Calculated properties

MgZnO2 (R3m), (11-20) surface, 4.9 Å film
functional: r2SCAN meta-GGA
mean distance to the nearest neighbour: 1.887 Å
distance between the film's outermost nuclei: 3.219 Å
shortest distance between two atoms: 1.847 Å